First-principles data

We ran r²SCAN on a Rh$_4$Al(110) slab (space group I4/m, #87) (12.6 Å thick film) and found that its work function is 4.72 eV.
When a Ca$_2$AgIn(110) slab (space group Fm$\bar{3}$m, #225) (7.9 Å thick film) is calculated with PBEsol, the work function is 3.34 eV.
When a Ti$_2$CrRh(110) slab (space group P4/mmm, #123) (4.2 Å thick film) is calculated with r²SCAN+rVV10, the work function is 4.18 eV.
We ran HSEsol on a SrCoSi(100) slab (space group P4/nmm, #129) (3.9 Å thick film) and found that its work function is 3.95 eV.
When an inverse Heusler Mn$_2$CoSb(110) slab (8.3 Å thick film) is calculated with HSE03 (remark: doubtful), the work function is 4.39 eV.
We ran PBEsol on a VPt(110) slab (space group P4/mmm, #123) (5.7 Å thick film) and found that its work function is 4.80 eV.
We ran LDA on a Zr$_2$TiNi(110) slab (space group P4mm, #99) (8.7 Å thick film) and found that its work function is 3.88 eV.
When a HfGe$_2$BiO$_8$(100) slab (space group I$\bar{4}$m2, #119) (6.8 Å thick film) is calculated with r²SCAN (remark: doubtful), the work function is 6.96 eV.
When a TaNb$_2$Mo$_3$(010) slab (space group Amm2, #38) (6.4 Å thick film) is calculated with MS-B86bl, the work function is 3.61 eV.
We ran optB88-vdW on a BaSr$_2$Zn(110) slab (space group P4/mmm, #123) (11.2 Å thick film) and found that its work function is 1.15 eV.
When an AgAuCuSn(11$\bar{2}$0) slab (space group P3m1, #156) (8.4 Å thick film) is calculated with r²SCAN+D3(BJ), the work function is 4.52 eV.
We ran rev-vdW-DF2 on a 2D slab of Nb$_3$WSe$_8$ and found that its work function is 5.63 eV.
We ran optB88-vdW on a PdAg$_4$Sn(010) slab (space group C2/m, #12) (6.4 Å thick film) and found that its work function is 4.53 eV.
When the (110) surface of Mg3La4Ge (space group P4/mmm) (11.1 Å film) is calculated with HSE12s, the work function is 3.18 eV.
When a MnNi$_5$(10$\bar{1}$0) slab (space group P$\bar{6}$2m, #189) (11.1 Å thick film) is calculated with HSE06, the work function is 3.98 eV.
We ran v2-sregTM on a Mg$_2$Y$_3$Sc(101) slab (space group P4/mmm, #123) (10.4 Å thick film) and found that its work function is 3.36 eV.
When the (100) surface of Ti2Mo3Si3 (space group Ibam) (9.6 Å film) is calculated with HSE06, the work function is 3.96 eV.
We ran BLYP on a Cs$_2$PdAuO$_4$(010) slab (space group Amm2, #38) (13.0 Å thick film) and found that its work function is 3.29 eV.
We ran HSE06 on a TaNb$_2$Mo$_2$Si$_{10}$(001) slab (space group Fmmm, #69) (11.4 Å thick film) and found that its work function is 3.79 eV.
We ran PBEsol on the (010) surface of Au2Al (space group Cmc21) (8.8 Å film) and found that its work function is 4.72 eV.
When a Zr$_3$ZnIn$_2$(110) slab (space group P4/mmm, #123) (4.4 Å thick film) is calculated with r²SCAN, the work function is 3.78 eV.
When a Pt$_3$AuSb$_8$(0001) slab (space group R$\bar{3}$, #148) (3.8 Å thick film) is calculated with HSE06, the work function is 4.29 eV.
When a (111)-oriented slab of Nb (t ≈ 11 Å, outermost Nb atoms replaced with W) is calculated with LDA, the work function is 5.20 eV.
We ran r²SCAN on the (10-10) surface of Sc2C (space group P-3m1) (11.4 Å film) and found that its work function is 2.85 eV.